Computed values

crystal	case	theory	remark	defect transition level (0/-1) above EV of Al0.5Ga0.5N [eV]	(0/-1) charge transition level below the CBM of Al0.5Ga0.5N [eV]
vacant N site close to the coherent, pseudomorphic Al0.5Ga0.5N/GaN(0001) interface	3.5-Å depth in Al0.5Ga0.5N relative to interface 1, where Al0.5Ga0.5N meets the (0001) Ga-face of GaN, 2 bonds to Al and 2 to Ga	HSE	one site in one model; one charge is only metastable; this method missed its lab check	3.87	0.28